DFT results

Crystal	Space group	System	Functional	Remark	Result	expt.
tetragonal SnTiHfSiO8	I-4m2	under an applied pressure of 8 GPa	DFT (PBEsol)	-	hole effective mass m_h* harmonically averaged over directions 1.385 mₑ	-
trigonal Sc4PbTe7	P-3m1	-	rev-vdW-DF2	-	hole effective mass m_h* harmonically averaged over directions 0.434 mₑ	-
In2YAlN4	I-4	-	LAK	doubtful	hole effective mass m_h* harmonically averaged over directions 2.139 mₑ	-
orthorhombic Ti3HfO8	Cmmm	(010)-plane biaxial strain: -0.75%	DFT (PBE)	-	hole effective mass m_h* harmonically averaged over directions 2.552 mₑ; energy relative to the unstrained structure 2.324 meV/atom; average in-plane stress (tensile positive) -4.534 GPa	-
tetragonal Li2NaF3	I4/mmm	-	rSCAN	doubtful	hole effective mass m_h* harmonically averaged over directions 2.382 mₑ	-
triclinic Sn2Mg4SiGeN8	P1	-	DFT (PBEsol)	doubtful	hole effective mass m_h* harmonically averaged over directions 0.618 mₑ	-
MgSc2GeO6	P4/mmm	-	DFT (PBEsol)	doubtful	hole effective mass m_h* harmonically averaged over directions 1.002 mₑ	-
In2GaAl2N5	Cm	-	mBJ	-	hole effective mass m_h* harmonically averaged over directions 1.070 mₑ	-
cubic cesium bismuthide	Fm-3m	lattice parameters set to Cs3Sb values	WC	-	hole effective mass m_h* harmonically averaged over directions 0.636 mₑ	-
double perovskite TaScBa2O6	-	-	DFT (PBEsol)	doubtful	hole effective mass m_h* harmonically averaged over directions 1.303 mₑ	-
orthorhombic ZrAl2SrO6	Imm2	(001)-plane biaxial strain: -0.8%	RPBE	doubtful	hole effective mass m_h* harmonically averaged over directions 1.311 mₑ	-
8H-ZnS	P63mc	-1% biaxial strain in the (0001) plane	DFT (PBE)	-	hole effective mass m_h* harmonically averaged over directions 0.421 mₑ; energy relative to the unstrained structure 2.239 meV/atom; average in-plane stress (tensile positive) -1.518 GPa	unstrained ZnS (wurtzite, P63mc): hole mass 0.6 m_e
Zn5S3SeTe	Imm2	-	DFT (PBEsol)	doubtful	hole effective mass m_h* harmonically averaged over directions 0.469 mₑ	-
monoclinic Si2GeO6	C2	(001)-plane biaxial strain: +1.6%	GLLB-SC	doubtful	hole effective mass m_h* harmonically averaged over directions 3.866 mₑ	-
GaAl3N4	P3m1	+3% biaxial strain in the (0001) plane	mBJ	-	hole effective mass m_h* harmonically averaged over directions 0.744 mₑ	-
Sn2SSe3	-	ultrathin sheet	DFT (PBE)	-	hole effective mass m_h* harmonically averaged over directions 0.359 mₑ	-
orthorhombic AlB3N2P2	Pmm2	-	rev-vdW-DF2	-	hole effective mass m_h* harmonically averaged over directions 0.373 mₑ	-
tetragonal InYN2	I4/mmm	-	DFT (PBE)	doubtful	hole effective mass m_h* harmonically averaged over directions 0.346 mₑ	-
rhombohedral TiSiC2	R3m	lattice parameters set to ZrSiC2 values	DFT (PBE)	doubtful	hole effective mass m_h* harmonically averaged over directions 0.657 mₑ	-
Zr3HfO8	P4/mmm	at 1.5 GPa	DFT-LDA	doubtful	hole effective mass m_h* harmonically averaged over directions 0.713 mₑ	-
tetragonal WSnO5	I4mm	-	vdW-DF-cx	doubtful	hole effective mass m_h* harmonically averaged over directions 1.581 mₑ	-
ReVS4	-	ultrathin sheet	GLLB-SC	-	hole effective mass m_h* harmonically averaged over directions 3.009 mₑ	-
orthorhombic HfSnSi2O8	Cmmm	-	DFT (PBEsol)	-	hole effective mass m_h* harmonically averaged over directions 1.550 mₑ	-
cubic SiSn	F-43m	-	DFT (PBEsol)	-	hole effective mass m_h* harmonically averaged over directions 0.085 mₑ; Hill shear modulus 38.35 GPa; E_Hill 95.31 GPa; stiffness matrix element C11 98.37 GPa; stiffness matrix element C12 43.38 GPa	-